Calculations on NbMo2Al9 (Fmmm, No. 69) with vdW-DF2 yield a volume of 16.0 Å3/atom.
Calculations on MgCd2CuO4 (R3m, No. 160) with r2SCAN meta-GGA yield a mass density of 5.657 g cm⁻³, a mean nearest-neighbour (NN) spacing of 2.032 angstrom, a unit-cell parameter a of 3.392 angstrom, a unit-cell parameter c of 33.30 angstrom and an average Cu-site bond length (4 nearest neighbors) of 1.991 angstrom.
With r2SCAN meta-GGA, we obtain for Mg4GeSe5 (I4/m, No. 87) a volume of 21.0 Å3/atom.
Calculations on SnSi3Ge6 (Cm, No. 8) (at a pressure of 4 GPa) with HSE06 hybrid DFT yield a unit-cell parameter a of 20.57 angstrom, a length of lattice vector b of 3.961 angstrom, a unit-cell parameter c of 5.608 angstrom, a mass density of 4.822 g cm⁻³, a mean nearest-neighbour (NN) spacing of 2.384 angstrom and a smallest first-neighbour distance of silicon of 2.362 angstrom.
Calculations on In3Ga4As7 (R3m) with r2SCAN meta-GGA yield a volume of 25.2 Å3/atom.
Calculations on SnGe5C2 (Cmm2, No. 35) (at a pressure of 2 GPa) with HSE12s yield a theoretical VBM–CBM gap of 0.00 eV.
Calculations on Co2IrSi3 (P4/mmm, No. 123) with DFT-LDA yield a volume of 11.2 Å3/atom.
Calculations on Cd2GeSiAs4 (I-4, No. 82) with r2SCAN meta-GGA yield a theoretical Eg (direct) of 0.586 eV.